La on Al's site in a stack of amorphous Al2O3 between Mo(110) electrodes, 5.6 Å from the electrode's outer plane at interface 1, in the amorphous Al2O3, at a site bonded to 4 O, 8.9×10¹³ per cm² / LAK (remark: one site in one model) / number of electrons donated to the metal gate by the defect, Bader partitioning -0.17 / lanthanum Bader charge 2.16 e
clean (0001) facet of Co, butylphosphonic acid adsorbed, 1.47 nm² of surface per supercell / r2SCAN+rVV10 / molecular ΔE_ads (negative for binding) -1.75 eV
S in place of one Rh atom 0.7 Å below the stepped Rh(211) surface, S relaxes off the site / r2SCAN+rVV10 on rescaled rev-vdW-DF2 geometries (remark: the same calculation in rev-vdW-DF2 missed its lab check on pure metals; the slab may have a lower magnetic state; metastable, as a structure with a displaced host atom lies over 1 eV lower; reference state: run without spin, though it may be magnetic) / ΔE_seg (this site minus the equivalent site at 4.5 Å depth) -2.22 eV
NH2(ads) on tetragonal WSi2(112), Si termination, slab area 1.24 × 10⁻¹⁴ cm² per cell / rev-vdW-DF2 (remark: the surface itself rearranges) / work function at a coverage of 9.6 per nm² 2.67 eV / average QTAIM (Bader) charge per adsorbate at 9.6 nm⁻² -0.77 e / work function at a coverage of 11.3 per nm² 2.60 eV / average QTAIM (Bader) charge per adsorbate at 11.3 nm⁻² -0.77 e / work function at a coverage of 12.9 per nm² 2.50 eV / average QTAIM (Bader) charge per adsorbate at 12.9 nm⁻² -0.77 e
extra Sr atom in OSG (SiCOH) in which one quarter of the bridges are CH2, charge: +2, configurational average over supercells / r²SCAN (remark: the glass is a bond-switching model) / Bader atomic charge of Sr at the migration starting point 1.72 e / total magnetic moment in the initial state of migration 0 μB / distance between Sr and the closest neighboring atom in the initial configuration for migration 2.53 Å / strain energy of the amorphous host at the initial state of the hop 1.26 eV
Si (001) (2×1 phase, H-capped elsewhere), band of the antisymmetric Si-H stretch of SiH3 bonded to Ge (2 modes per cell) at the reacting site after the step SiH3Cl(g) → SiH3* + Cl* (at neighbouring atoms of two dimers in one row (bare Ge and bare Ge)), computational cell 2.4 nm² in area / r2SCAN+rVV10 (remark: not checked against measurements; this method's intensities are noisy on Si and Ge, and weak ones by twofold or more; the product may have lower forms) / out-of-plane IR intensity per cell 8.8 km/mol
substitutional Co–S vacancy complex, with Co at the W site, in freestanding monolayer 2H-WS2 / r2SCAN+rVV10 with spin–orbit coupling (remark: such values missed their lab check) / (0/+) level relative to the valence band maximum 0.07 eV / (0/+) level's depth below the conduction band minimum 1.64 eV / vacuum-referenced (+1/0) charge transition level -5.66 eV / (-/0) level relative to the valence band maximum 1.11 eV / (-/0) level's depth below the conduction band minimum 0.60 eV / vacuum-referenced (0/-1) charge transition level -4.61 eV
amorphous phase of In-Ga-Zn-O with 1:3:6 cation stoichiometry, O atom (bonded to 3 Zn; 2.97 Å from the defect) at an O vacancy holding one H (charge -1; as H on metal; the missing O was bonded to 2 Ga and 2 Zn; nearest metals Ga at 1.3 Å, Zn at 1.8 Å, Zn at 2.0 Å, Zn at 3.1 Å and Ga at 3.6 Å) / HSE06 on r2SCAN geometries (remark: such values missed their lab check; a learned potential made the glass; metals trap two of the electrons, and in HSE06 such forms are almost never as stable as charge +1; includes a lasting rearrangement of the glass) / ¹⁷O NMR quadrupolar coupling parameter C_Q 4.40 MHz
bare MgO(100), intact adsorbed ZrCp(NMe2)3, coverage 0.71 per nm² / r2SCAN on r2SCAN+rVV10 geometries (remark: a bond of the surface opens) / adsorbate-induced vacuum level shift relative to the adsorbate-free surface 0.01 eV
ordered Hf0.5Zr0.5O2 in #7, complex formed by Ti incorporated on the Hf sublattice and the H interstitial (Ti_Hf–H_i), ordered alloy, lowest-energy configuration for each charge state / HSE06 (remark: the supercell may bias an open shell's anisotropy; not checked against measurements) / slope of defect formation energy vs. (001) biaxial tensile strain, charge state -2, Fermi level at VBM -3 meV/% / ∂E_form/∂ε for [100] uniaxial loading with free lateral relaxation, tensile strain positive, charge -2, Fermi energy at the VBM 65 meV/%
4H-silicon carbide, Os incorporated on the Si sublattice (Os_Si), at a hexagonal (h) Si lattice site, total spin moment 0 μB in the 0 charge state and 1 μB in the -1 charge state / HSE06 / (-/0) level relative to the valence band maximum 2.81 eV / (-/0) level's depth below the conduction band minimum 0.34 eV
InGaZnO4 quenched into the amorphous state at 270 K ps⁻¹, O atom (bonded to 1 Ga and 2 Zn; 2.89 Å from the defect) at an O vacancy (charge 0; the missing O was bonded to 1 Ga and 2 Zn; nearest metals Ga at 1.5 Å, Zn at 1.7 Å, Zn at 1.9 Å, Ga at 2.7 Å and Ga at 2.7 Å) / LAK on r2SCAN geometries (remark: such values missed their lab check; a learned potential made the glass; includes a lasting rearrangement of the glass) / ¹⁷O NMR quadrupolar coupling parameter C_Q 5.43 MHz
4H-SiC (P63mc) with Te on 2.08% of the Si sites (1.0×10²¹ cm⁻³), periodic array of neutral dopants, site beside 4 C (hexagonal), at the undoped r2SCAN lattice, site symmetry 3m, no spin-orbit coupling / HSE06 on r2SCAN geometries (remark: not checked against measurements; another form is close in energy, and other methods may prefer it) / computed mean energy of the Te p level in the gap (above the valence band edge) 2.14 eV / computed bottom of the Te p level in the gap (above the valence band edge) 2.14 eV / computed top of the Te p level in the gap (above the valence band edge) 2.14 eV / occupancy of the Te p level in the band gap 100 % / share on Te of the Te p level in the gap 34 %
amorphous In-Ga-Zn oxide (In:Ga:Zn = 1:1:2), O atom (bonded to 3 In and 1 Zn; 3.03 Å from the defect) at an O vacancy (charge 0; the missing O was bonded to 1 Ga and 2 Zn; nearest metals Ga at 1.5 Å, Zn at 1.6 Å, Zn at 1.7 Å, Zn at 3.2 Å and Ga at 3.3 Å) / LAK on r2SCAN geometries (remark: such values missed their lab check; a learned potential made the glass; the sign means little, as η is near 1) / ¹⁷O NMR quadrupolar coupling parameter C_Q -3.05 MHz
amorphous phase of In-Ga-Zn-O with 2:3:1 cation stoichiometry, Ga atom (neighbours O at 1.84, 1.85 and 1.96 Å; nearest metal Ga at 2.88 Å; 1.8 Å from the defect) with the most spin in its sphere at an O vacancy (charge +1; the missing O was bonded to 1 In and 2 Ga; nearest metals Ga at 1.8 Å, In at 2.3 Å, Ga at 2.6 Å, Ga at 3.4 Å and Ga at 3.8 Å) / LAK on r2SCAN geometries (remark: not checked against measurements; a learned potential made the glass; the isotropic part lacks core polarization; this form is never the stable one in HSE06) / isotropic component of the ⁶⁹Ga hyperfine coupling tensor 2542 MHz / principal value of A(⁶⁹Ga) with the smallest magnitude 2472 MHz / principal value of A(⁶⁹Ga) with the second-largest magnitude 2473 MHz / principal ⁶⁹Ga hyperfine coupling constant of largest magnitude 2679 MHz
Al surface vacancy on CsCl-structured RuAl(110) with mixed Al–Ru termination, bulk-truncated surface / RPBE (remark: the same calculation in r2SCAN missed its lab check on pure metals' adatoms; its lowest form is Ru vacancy plus Ru on Al's site; uses lower magnetic states in which it wasn't relaxed) / migration energy E_m for motion along [001] 1.39 eV / diffusion activation energy Q = E_f + E_m along [001], stoichiometric crystal at 300 °C 2.82 eV / transition-state energy relative to the unreconstructed defect for migration along [001] 0.78 eV / E_m⊥, migration barrier perpendicular to the [001] direction 1.39 eV / activation energy for diffusion perpendicular to [001] (formation + migration), stoichiometric crystal at 300 °C 2.83 eV / E_saddle (⊥ [001], relative to the unreconstructed defect) 0.78 eV